Computed values

Formula	Symmetry	Theory	Remark	Softest optical mode frequency at q = 0 (negative if unstable) [cm⁻¹]
Mo₂O₈TiV	No. 47	PET-OMat-S (machine-learned potential)	doubtful: it relaxed to a cell whose proportions differ from the given one's by over 8%	-133.0
Al₂As₂GaP	No. 156	GGA-PBE	-	63.49